We ran RPBE on one adsorbed zirconium atom at a step with a triangular microfacet (B type) on the (111) surface of palladium (remark: the same calculation in r2SCAN+rVV10 missed its lab check on barriers; the search for paths was incomplete; the adatom is metastable, as it's lower once it enters or rearranges the surface; a saddle lies slightly off the traced path; the slab's magnetism may be an artefact) and found that its diffusion barrier for hops on the terrace above the step is 0.069 eV, its activation energy for adatom hopping along the foot of the step is 0.291 eV, its step-descent barrier by hopping, from the upper step edge is 1.212 eV, its Schwoebel barrier for hopping over the step edge (descent saddle less terrace saddle) is 1.142 eV, its activation energy for step descent via the exchange mechanism, starting at the upper edge is 0.065 eV and its Ehrlich–Schwöbel barrier via atomic exchange (saddle-point energy at the step minus that on the terrace) is -0.004 eV.

When one adsorbed zinc atom at a step with a triangular microfacet (B type) on the (111) surface of silver is calculated with RPBE (remark: the same calculation in r2SCAN+rVV10 missed its lab check on barriers), the diffusion barrier for hops on the terrace above the step is 0.049 eV, the activation energy for adatom hopping along the foot of the step is 0.166 eV, the step-descent barrier by hopping, from the upper step edge is 0.069 eV, the Schwoebel barrier for hopping over the step edge (descent saddle less terrace saddle) is 0.007 eV, the activation energy for step descent via the exchange mechanism, starting at the upper edge is 0.107 eV and the Ehrlich–Schwöbel barrier via atomic exchange (saddle-point energy at the step minus that on the terrace) is 0.046 eV.